Computed values

r²SCAN ΔSCF on r²SCAN+rVV10 geometries gives a C atom (in C8H12Pt; bonded to 2 H and Pt, and to Ru of the surface) of reacted Pt(MeCp)Me3 (split into C8H12Pt (on Al and Ru), CH3 (on Al and Ru) and H (on Ru)) on clean RuAl(110) (coverage 1.00 × 10¹⁴ cm⁻²) (remark: its lab check passed, but had no case like this; other products may be lower) a core-level C 1s binding energy (from the Fermi level, calibrated to one measured line) of 283.38 eV.
binary-encounter-Bethe (BEB) theory on Hartree-Fock orbitals with an ωB97M-V threshold predicts that gaseous OCH3 (name: methoxy radical) (remark: not checked against measurements) has a total electron-impact ionization cross section at 12 eV of 0.0482 Å², a total electron-impact ionization cross section at 15 eV of 0.240 Å², a total electron-impact ionization cross section at 20 eV of 0.917 Å², a total electron-impact ionization cross section at 30 eV of 2.27 Å², a total electron-impact ionization cross section at 50 eV of 3.61 Å² and a total electron-impact ionization cross section at 70 eV of 4.04 Å².
HSE06 at r²SCAN's lattice gives a pair made of Ni in an interstitial position and a B substitutional (Ni_i–B_Si) in silicon (charge -1, C3v symmetry, local vibrational mode: the only one found about its light atoms) (remark: further local modes may be missing) a harmonic wavenumber (64-site cell, one k-point) of 746 cm-1.
transition-state theory on r²SCAN+rVV10 predicts that H2O adsorbed on a full inhibitor layer of butanethiol (bound by BuSH + OH* → C4H9S* + H2O; 4.1 per nm²) on model native oxide of W: a-WO3, 4.1 OH nm⁻² (1.46 nm² of surface per supercell) (remark: this method missed its lab check on layers' densities and losses; one patch of a glass that a learned potential made) has a Arrhenius activation energy of molecular desorption (250 °C) of 0.42 eV, a log10 of the prefactor of molecular desorption in s⁻¹ (250 °C) of 14.8, a log10 of the rate constant of molecular desorption in s⁻¹ (150 °C) of 9.8, a log10 of the rate constant of molecular desorption in s⁻¹ (250 °C) of 10.8, a log10 of the rate constant of molecular desorption in s⁻¹ (350 °C) of 11.4 and a log10 of the rate constant of molecular desorption in s⁻¹ (450 °C) of 11.8.
HSE06 ΔSCF on r²SCAN geometries predicts that a Pb-for-Hf substitution (Pb_Hf) in monoclinic hafnia (space group #14) (charge -2, atom: Hf with 7 O at 1.95 to 2.26 Å, 4.0 Å from the defect) (remark: such values missed their lab check, which had only other elements; the frozen core may make Hf's shifts 10 to 20% too large) has a core-level Hf 4f binding-energy shift (relative to the perfect crystal) of -0.62 eV.
PBE0-D3(BJ)//ωB97X-D3(BJ) predicts that gaseous Te(SH) (name: (sulfanyl)tellurium) (remark: not checked against measurements) has a vertical ionization energy of 8.52 eV, a vertical electron affinity of 1.81 eV, an adiabatic electron affinity of 1.95 eV and an anion vertical detachment energy of 1.98 eV.
harmonic transition-state theory on rev-vdW-DF2 predicts that Cl–H bond scission of HCl* to Cl* + H* over the Al/Co termination of CoAl(110) (remark: this method missed its lab check on barriers; the saddle is mainly another motion than the bond's breaking) has a log10 of the forward rate constant in s⁻¹ (200 °C) of 11.9, a log10 of the forward rate constant in s⁻¹ (300 °C) of 12.0, a log10 of the forward rate constant in s⁻¹ (400 °C) of 12.0, a log10 of the backward rate constant in s⁻¹ (300 °C, per site at unit coverages) of -4.3 and a log10 of the reaction probability per collision from the gas (300 °C) of -0.2.
HISS gives missing O atom near the interface of an Al2O3 film on GaN(0001) (4.8 Å into the amorphous Al2O3 from interface 1, the Ga face, (0001), of GaN against Al2O3, total charge 0, reaction: the O vacancy + H2 → 2 H on its cations) (remark: one path at one site in one model; not checked against measurements) a forward barrier of 1.10 eV, a reverse barrier of 2.38 eV and a reaction energy (final less initial state) of -1.28 eV.
B2GP-PLYP-D3(BJ)//ωB97X-D3(BJ) predicts that the gas-phase dissociative electron attachment e⁻ + IrMeCl2 → IrCl2⁻ + CH3 (remark: not checked against measurements) has a thermochemical threshold energy at 0 K of -0.68 eV.
transition-state theory on r²SCAN+rVV10 gives the reaction [C4H10O3Si]H* + HfCp(NMe2)3 → [C4H10O3Si]Hf(C5H5)(NMe2)2* + HNMe2 (HfCp(NMe2)3 = (cyclopentadienyl)tris(dimethylamido)hafnium) at a full inhibitor layer of butyltrihydroxysilane (bound by Si(nBu)(OH)3 + NH2* → SiC4H11O3* + NH3; 3.4 per nm²), less one molecule per cell, on NH2/NH-terminated amorphous Si3N4 (4.3 NH2/nm², 4.3 NH/nm²) (A = 1.16 nm², P = 10 Pa) (remark: not checked against measurements; its edge-sharing tetrahedra may be unusually reactive; one patch of a glass that a learned potential made; the reference layer relaxed to a lower form; the slab has a lower form; with estimated vibrations) a log10 of the net rate per site in s⁻¹, ignoring competing reactions (150 °C) of 4.1, a log10 of the net rate per site in s⁻¹, ignoring competing reactions (250 °C) of 4.1 and a log10 of the net rate per site in s⁻¹, ignoring competing reactions (350 °C) of 4.0.
DFT-PBEsol gives anatase TiO2 co-doped with 2 Al and 2 Ta on Ti sites per 8 formula units (minimum-energy configuration among those examined, no residual stress, sp. gr. C222, anatase parent-cell axes (a ≤ b), monodomain at constant strain and 0 K) (remark: the same calculation in r2SCAN+rVV10 missed its lab check) a mean static permittivity of 28.8, a static permittivity along a of 33.2, a static permittivity along b of 33.2 and a static permittivity along c of 20.1.
r²SCAN with semicore states predicts that an In atom (bonded to 6 O at 2.06 to 2.27 Å) in amorphous 1:1:4 indium-gallium-zinc oxide (defect-free quenched configuration #3) (remark: such values missed their lab check, which had only other elements; a learned potential made the glass) has a quadrupole coupling C_Q of ¹¹⁵In of 232 MHz.
scalar-relativistic r²SCAN predicts that a free pair of neutral sulfur and strontium atoms (stationary Sr atom bombarded by S at the stated lab energy, classical treatment, repulsive wall only, lowest state found) (remark: not checked against measurements) has a nuclear stopping cross section (at 137 eV) of 219 eV Å², a nuclear stopping cross section (at 410 eV) of 386 eV Å², a nuclear stopping cross section (at 1366 eV) of 611 eV Å² and a nuclear stopping cross section (at 4098 eV) of 871 eV Å².
r²SCAN+rVV10 gives PH3/Ru(0001), clean surface (molecularly adsorbed at 0.99 per nm²) (remark: at best metastable, as a reacted form is lower in r2SCAN+rVV10) a net Bader charge on the adsorbate of 0.15 e and a work function change on adsorption of -0.61 eV.
ωB97M-V//ωB97X-D3(BJ) gives the gas-phase silylation reaction ZnCl2 + Si2H6 → Zn(SiH3)Cl + SiH3Cl (remark: not checked against measurements) a reaction enthalpy at 298 K of -8.9 kJ/mol, a Gibbs energy of reaction at 100 °C and 1 bar of -13.3 kJ/mol, a Gibbs energy of reaction at 200 °C and 1 bar of -14.2 kJ/mol, a Gibbs energy of reaction at 300 °C and 1 bar of -15.0 kJ/mol and a Gibbs energy of reaction at 400 °C and 1 bar of -15.6 kJ/mol.
CCSD(T)//ωB97X-D3(BJ) predicts that the gas-phase dissociative ionization e⁻ + InMeEt → InEt + CH3⁺ + 2 e⁻ (remark: not checked against measurements) has a thermochemical threshold energy at 0 K of 10.89 eV.